Ag$_3$Rb$_3$Sb$_2$ in R$\bar{3}$m, no. 166; r²SCAN; computed bandgap energy 1.54 eV